vacuum-separated ZrO₂ (1̄11) slab containing 6 cation layers and constructed from the monoclinic structure (space group P21/c), no surface passivation, Mg incorporated on Zr sites of the uppermost cation layer, 1 per 44 Å² cell along with 1 oxygen vacancy; PBEsol on r2SCAN+rVV10 geometries (remark: the same calculation in r2SCAN+rVV10 missed its lab check); segregation energy relative to the film midplane, with E_seg < 0 meaning segregation is favourable -1.580 eV per Mg
substitutional Cl at the O site in a-InGaZnO with In:Ga:Zn = 4:2:3; r2SCAN meta-GGA (remark: a learned potential made the glass; not checked against measurements; a lower hop is often missed; one hop doesn't show how mobile it is); σ_site of the lowest single-jump barrier for Cl migration, charge +1 0.52 eV
monoclinic zirconium(IV) oxide, Sc_Zr-La_Zr pair, charge -1, spin 1/2, about C1 symmetry, nucleus: Zr with 7 O at 2.02 to 2.37 Å, 2.09 Å from the atom with the most spin; PBEsol on HSE06 geometries (remark: this charge is never the stable one; the isotropic part is numerically unsure by about 3 MHz; the isotropic part lacks core polarization); isotropic ⁹¹Zr HFCC 9.46 MHz
amorphous InGaZnO4 with 6.9 OH per nm², band of the C-C stretch of CH3 bonded to C (the lower in wavenumber of 2 such; 2 modes per cell) at the reacting site before the step O-SiH2(NEt2)* + H2O → O-SiH2(OH)* + HNEt2 (earlier: SiH2(NEt2)2 binds at O-H and loses NEt2 as HNEt2), 1.2 nm² cell; r2SCAN+rVV10 (remark: one small patch, and a learned potential made the glass); mean length of the bonds involved in the stretch 1.521 Å; interatomic force constant along the bond axis, from the Cartesian Hessian 18.3 eV/Å²; relative weight of the specified vibration in the band 25 %
β-gallium sesquioxide in C2/m, point defect Mo_Ga, tetrahedral Ga site, charge +1, 2 unpaired electrons, no free-carrier scattering, averaged over directions; r2SCAN + T-matrix and Boltzmann transport (remark: this method missed its lab check on dopants that give free carriers; the defect's scattering is probably a little low; leaves out scattering by the defect's spin or reorientation); lattice thermal conductivity κL (300 K, 1e17 defects/cm³) 18.7 W m-1 K-1; lattice thermal conductivity κL (300 K, 1e18 defects/cm³) 18.5 W m-1 K-1; κL at 300 K with 1 × 10¹⁹ defects/cm³ 17.3 W m-1 K-1; lattice thermal conductivity κL (300 K, 1e20 defects/cm³) 13.1 W m-1 K-1; lattice thermal conductivity at 300 K for a defect concentration of 1 × 10²¹ cm⁻³ 6.44 W m-1 K-1
hafnium zirconate in Pc, point defect Au_Hf, total magnetization (μB): 1 for q = -2, 0 for q = -3; HISS (remark: it has rearranged away from the named sites; one vibration describes it poorly; the host also self-traps holes; such barriers missed their lab check, and real ones can be far lower); classical activation energy for hole capture at charge -3, from the CC diagram 2.39 eV; Marcus-theory energy barrier to hole capture, initial charge -3 0.79 eV
hydrogen interstitial (H_i) in a-In-Si-Zn-O with In:Si:Zn = 3:1:2, 145-atom model no. 3, EF = E_CBM, chemical potential from ½H₂; HISS (remark: a learned potential made the glass; the activation energy is too high, to judge by measurements on In-Ga-Zn oxides); combined formation (lowest) and long-range migration energy, E_f + Eb, in the +1 charge state 0.54 eV
nonpolar orthorhombic Pbcn HfO₂ co-doped with 6.25% La on the cation sublattice and 3.12% H on the anion sublattice, zero stress, one Hf₃₀La₂O₆₂H₂ special quasirandom structure (SQS); HSE06 on r2SCAN+rVV10 geometries (remark: not checked against measurements); energy relative to the polar orthorhombic Pca2_1 phase 3.4 meV per formula unit
4H-carborundum, point defect Taᵢ, 4H phase, +2 charge state, spin-1/2 state, near-Cs symmetry; DD-PBE0 on HSE06 geometries; total carbon spin population 0.40 electrons; total silicon spin population 0.23 electrons; total tantalum spin population 0.37 electrons
a free-standing (110) film of 10 cation layers cut from rock salt (Fm-3m) ZnO, 2×2 cell, with 3 H2O taken up on each face per 51 Å² cell; r2SCAN+rVV10 (remark: not checked against measurements); average bond length d_avg in cation layer 1 from the surface (mean of both sides of the slab) 2.016 Å; average bond length d_avg in cation layer 2 from the surface (mean of both sides of the slab) 2.109 Å; average bond length d_avg in cation layer 3 from the surface (mean of both sides of the slab) 2.126 Å; average bond length d_avg in cation layer 4 from the surface (mean of both sides of the slab) 2.129 Å; average bond length d_avg in cation layer 5 from the surface (mean of both sides of the slab) 2.130 Å
bare GaN(10-10), etch step *NH + HCl(g) → Cl (on 1 Ga) + *NH-H (HCl splitting its H-Cl bond; once the site has reacted with 1 HCl), 0.99 nm² cell; r2SCAN+rVV10 (remark: charges from the smooth valence density); total Bader charge of the atoms that came from the gas (after the step, with any gaseous product gone) -0.15 e
amorphous oxide with a metal composition of In:Ga:Zn = 1:1:4, O atom (bonded to 1 In and 3 Zn; 3.43 Å from the defect) at interstitial H (charge -1; as a hydroxyl; nearest metals Zn at 2.5 Å, In at 2.6 Å, Zn at 2.9 Å, In at 2.9 Å and Zn at 3.4 Å); r2SCAN meta-GGA (remark: not checked against measurements; a learned potential made the glass; metals trap two of the electrons, and in HSE06 such forms are almost never as stable as charge +1; includes a lasting rearrangement of the glass; without the cell's charged background, about 0.2 eV higher per unit of positive charge; with the core hole its sign may differ); O 1s binding energy shift in the initial-state approximation, relative to the O mean in the pristine film -0.19 eV; change in the atom's initial-state O 1s binding energy on introducing the defect -0.35 eV
magnesium monoxide, Hᵢ-Ti_Mg pair, energetically preferred configuration in each charge state; HSE06 hybrid DFT (remark: the supercell may bias an open shell's anisotropy; not checked against measurements); change in charged-state formation energy at EF = VBM, q = -1, hydrostatic ΔV/V = -1.5% 203 meV; change in charged-state formation energy at EF = VBM, q = -1, hydrostatic ΔV/V = +1.5% -198 meV; formation energy relative to the unstrained crystal at -2% biaxial strain in the (001) plane, most stable orientation, defect charge -1, Fermi energy at the valence band edge 291 meV; formation energy relative to the unstrained crystal at +2% biaxial strain in the (001) plane, most stable orientation, defect charge -1, Fermi energy at the valence band edge -411 meV; E_form(ε = -1%) − E_form(ε = 0), uniaxial σ ∥ [110], q = -1, EF = EV, lowest-energy orientation 46 meV; E_form(ε = +1%) − E_form(ε = 0), uniaxial σ ∥ [110], q = -1, EF = EV, lowest-energy orientation -139 meV
2H-CdS (P6₃mc) doped with Ga at 6.25% of the Cd sites (1.2×10²¹ Ga per cm³), neutral dopant repeated periodically, cell clamped at the dopant-free r2SCAN+rVV10 lattice, SO coupling ignored; TASK on r2SCAN geometries (remark: the same calculation in HSE06 missed its lab check; the mass is rough, as the band is strongly mixed); electron Drude effective mass 0.515 mₑ; unscreened free-carrier plasma energy 1.83 eV
amorphous oxide with a metal composition of In:Ga:Zn = 3:2:1, O atom (neighbours Ga at 1.88 Å (which has 4 O), In at 2.09 Å (6 O), In at 2.28 Å (5 O)), melt-quench model no. 5, without defects, 1 eV smearing, energy calibration from the experimental ZnO peak position; r2SCAN with a full core hole (remark: not checked against measurements; a learned potential made the glass); oxygen K-edge photoabsorption cross section at peak 1 of 2 1.19 Mb; cross section at the 2nd of 2 maxima in the O K-edge NEXAFS 0.76 Mb
Ti₃AlC(001)/a-HfO₂/Ti₃AlC(001) stack, O atom (bonded to 1 Ti at 1.95 Å and 3 Hf at 2.03 to 2.70 Å; 2.8 Å from the defect's centre; 1.9 Å into the amorphous HfO2 from the electrode's outer plane) at interstitial N (0.3 Å outside the electrode's outer plane) in a stack; r2SCAN meta-GGA (remark: one small model of the interface; the stack's own moments are left out); O Bader charge (ground state) -1.36 e; electron gain on the core-hole atom in bands within about 1 eV of the Fermi level 0.00
reconstructed clean β-Si₃N₄(0001), one impact of a neutral 25 eV Ar atom, target at 0 K, bombarded at normal incidence, line of incidence 1.78 Å from N (0.8 Å below the surface) and 0.46 Å from Si (1.9 Å below), depth zero at the highest host atom, negative on the vacuum side; r2SCAN molecular dynamics (remark: one trajectory, not a mean); distance from the impinging particle to its closest neighbor after 42.3 fs of simulation time 2.26 Å; distance from the impinging particle to its closest neighbor after 58.6 fs of simulation time 2.38 Å; distance from the impinging particle to its closest neighbor after 74.4 fs of simulation time 2.39 Å; distance from the impinging particle to its closest neighbor after 89.1 fs of simulation time 2.66 Å; distance from the impinging particle to its closest neighbor after 117 fs of simulation time 3.36 Å; distance from the impinging particle to its closest neighbor after 130.8 fs of simulation time 3.63 Å
reaction Si2Cl6* → SiCl2SiCl3* + Cl* on Si-terminated IrSi(011) (axes b < a < c) precovered with 7.6 Cl per nm², slab area 1.57 × 10⁻¹⁴ cm² per cell; harmonic transition-state theory on RPBE//rev-vdW-DF2 (remark: the layer rearranges into a higher form than its reference, and a lower one may exist; may be too fast, as any rise to the separated fragments isn't counted); log₁₀ of the reaction probability per gas-surface collision at 300 °C, without blocking by the layer -47.6
gaseous AuCl3, name: gold trichloride; CCSD(T)//ωB97X-D3(BJ); electron affinity E(optimized neutral) − E(optimized anion) 4.48 eV
Ti occupying Mo sites at the coincidence-lattice interface of tetragonal MoSi₂(110) against Ta-terminated TaN(0001) (WC structure), Γ = 1/0.71 atoms/nm², 4:9 interface supercell, twisted by 0.1°, TaN lattice strained 2.8% and 2.5%; r2SCAN meta-GGA (remark: not checked against measurements; an idealized interface, with no sites tried inside the TaN; the host has moments that may be an artifact; the conductor would break within itself first); energy of segregation to the TaN free surface created by fracture, from a substitutional site in bulk MoSi₂ (negative if exothermic) 0.74 eV
amorphous oxide with a metal composition of In:Ga:Zn = 1:4:1, O atom (bonded to 2 In and 2 Ga; 3.51 Å from the defect) at interstitial H (charge -1; as a hydroxyl; nearest metals Ga at 2.3 Å, Ga at 2.5 Å, Ga at 2.5 Å, Ga at 2.6 Å and Ga at 2.7 Å); r2SCAN meta-GGA (remark: such values missed their lab check; a learned potential made the glass; it may ionize in a larger cell; metals trap two of the electrons, and in HSE06 such forms are almost never as stable as charge +1); ¹⁷O quadrupolar coupling constant C_Q -1.46 MHz; electric field gradient asymmetry parameter 0.14
amorphous oxide of In and Ga in the atomic ratio 1:5, Ga atom (with a share of the trapped electrons; neighbours O at 1.85, 1.86 and 1.90 Å; nearest metal In at 2.60 Å; 3.16 Å from the defect) at interstitial H (charge -1; as a hydroxyl; nearest metals Ga at 2.6 Å, In at 2.7 Å, Ga at 2.8 Å, Ga at 2.9 Å and Ga at 3.2 Å); r2SCAN meta-GGA (remark: not checked against measurements; a learned potential made the glass; metals trap two of the electrons, and in HSE06 such forms are almost never as stable as charge +1; includes a lasting rearrangement of the glass; without the cell's charged background, about 0.2 eV higher per unit of positive charge; with the core hole its sign may differ); Ga 1s binding energy shift in the initial-state approximation, relative to the Ga mean in the pristine film -0.40 eV; change in the atom's initial-state Ga 1s binding energy on introducing the defect -0.17 eV
amorphous oxide with a metal composition of In:Ga:Zn = 1:3:2, Ga atom (bonded to 4 O; 3.25 Å from the defect) at an O vacancy (charge 0; the missing O was bonded to 2 Ga and 1 Zn; nearest metals Ga at 1.7 Å, Ga at 1.7 Å, Zn at 2.8 Å, Ga at 3.2 Å and Ga at 3.3 Å); LAK on r2SCAN geometries (remark: such values missed their lab check; a learned potential made the glass; the sign means little, as η is near 1); nuclear quadrupole coupling constant C_Q of ⁷¹Ga -7.7 MHz
vitreous La₂Hf₂O₇, reaction Hf-O + NH3 → Hf-NH2 + H-O of one molecule with one Hf-O bond, at one 1.99 Å bond picked for a low product, with the attacked Hf bonded to 5 O, and the leaving O to 2 Hf and 2 La at angles of 95°, 124° and 127° to the bond; r2SCAN on r2SCAN+rVV10 geometries (remark: barely checked against measurements; a learned potential made the glass; other bonds change too; probably about 0.2 eV too low, to judge by coupled cluster on molecules; the search is unsure in glasses with a metal; the attacked bond doesn't fully break; a higher saddle may lie on the way); transition-state energy relative to the gas-phase molecule and pristine glass 1.22 eV